Calculated properties

Formula; Case; Functional; Remark; Result
O(2×1)/Mo(110) with threefold-hollow adsorption at θ_O = 0.5; "Mo atom (in F4Mo; bonded to 4 F, and to 2 O of the surface) of reacted MoF6 (split into F4Mo (on Mo and O) and 2 × F (on Mo)), surface concentration Γ = 0.89 nm⁻²"; r²SCAN+rVV10; other products may be lower; "shortest bond length Mo-F 1.85 Å; longest bond length Mo-F 2.15 Å; shortest bond length Mo-O (to the surface) 1.86 Å; longest bond length Mo-O (to the surface) 2.13 Å; height above the adsorbate-free surface's top heavy atom 1.5 Å"
bare (0001) surface of α-Al₂O₃; "Mo atom (in F5Mo; bonded to 5 F, and to 3 O of the surface) of the adsorbed product of the step MoF6 → MoF5* + F*, surface concentration Γ = 0.73 nm⁻²"; r²SCAN+rVV10; the product may have lower forms; "shortest bond length Mo-F 1.84 Å; longest bond length Mo-F 2.19 Å; shortest bond length Mo-O (to the surface) 1.81 Å; longest bond length Mo-O (to the surface) 2.29 Å; height above the adsorbate-free surface's top heavy atom 1.3 Å"
clean (110) surface of tungsten; Mo atom (bonded to 6 F) of intact adsorbed MoF6, surface concentration Γ = 0.88 nm⁻²; r²SCAN+rVV10; "partly dissociated, with a bond stretched by over 18%; at best metastable, as a reacted form is lower"; "shortest bond length Mo-F 1.85 Å; longest bond length Mo-F 2.28 Å; height above the adsorbate-free surface's top heavy atom 2.7 Å"
NiSi(010) (clean surface, Pnma indexing, b = shortest axis); "Mo atom (in F5Mo; bonded to 5 F, and to Si and Ni of the surface) of reacted MoF6 (split into F4Mo (on Ni and Si) and 2 × F (on Si)), surface concentration Γ = 0.89 nm⁻²"; r²SCAN+rVV10; "the thin slab distorts; the surface is metastable, as it has a lower form; other products may be lower"; "shortest bond length Mo-F 1.85 Å; longest bond length Mo-F 2.39 Å; bond length Mo-Si (to the surface) 2.51 Å; bond length Mo-Ni (to the surface) 2.78 Å; height above the adsorbate-free surface's top heavy atom 1.9 Å"